compound & symmetry & case & method & remark & substitutional energy [eV] \\
\hline
tetragonal Nb$_{3}$B$_{2}$ & P4/mbm, No. 127 & Y dopant on a Nb site ($\mathrm{Y_{Nb}}$) (6-fold site), 1 in 18 & r²SCAN+D3(BJ)-ATM & doubtful: it includes the strain energy of another functional's geometry & 2.5 \\
1T-SiTe$_{2}$ & - & Pb dopant on a Si site ($\mathrm{Pb_{Si}}$), 1 in 9 & rSCAN & doubtful: it includes the strain energy of another functional's geometry & 0.0 \\
stannite Cu$_{2}$ZnSiTe$_{4}$ & - & Ni dopant on a Zn site ($\mathrm{Ni_{Zn}}$), 1 in 4 & r²SCAN+rVV10 & - & 1.0 \\
orthorhombic LaScC & Pmmn, No. 59 & Ba dopant on a La site ($\mathrm{Ba_{La}}$), 1 in 12 & r2SCAN & - & 0.8 \\
orthorhombic Pd$_{3}$Cu$_{3}$In$_{2}$ & Pmmm, No. 47 & Pb dopant on an In site ($\mathrm{Pb_{In}}$), 1 in 8 & r²SCAN+SOC & doubtful: it includes the strain energy of another functional's geometry & 1.2 \\
trigonal Sn$_{2}$Sb$_{2}$Te$_{5}$ & P$\bar{3}$m1, No. 164 & Ge dopant on a Sb site ($\mathrm{Ge_{Sb}}$), 1 in 8 & rev-vdW-DF2 & doubtful & 0.0 \\
orthorhombic CaYNi$_{4}$Si$_{4}$ & Cmmm, No. 65 & Au dopant on a Ni site ($\mathrm{Au_{Ni}}$), 1 in 12 & r2SCAN & - & 0.7 \\
tetragonal Sc$_{2}$ZrGa$_{2}$ & P4/mbm, No. 127 & Sn dopant on a Ga site ($\mathrm{Sn_{Ga}}$), 1 in 12 & r2SCAN & - & 0.0 \\
tetragonal La$_{3}$YIn$_{4}$ & P4/mmm, No. 123 & Cd dopant on an In site ($\mathrm{Cd_{In}}$) (8-fold site), 1 in 16 & PBEsol & - & 0.4 \\
clinopyroxene MgGeO$_{3}$ & - & S dopant on an O site ($\mathrm{S_{O}}$) (site 2 of 3), 1 in 24 & r2SCAN & - & 3.8 \\
cubic TaRuCoZn & F$\bar{4}$3m, No. 216 & Fe dopant on a Ru site ($\mathrm{Fe_{Ru}}$), 1 in 8 & r²SCAN+rVV10 & - & 1.0 \\
FeRh6Pt & P4/mmm & Au substituting for Fe, 1 in 4 & PBEsol & - & 0.8 \\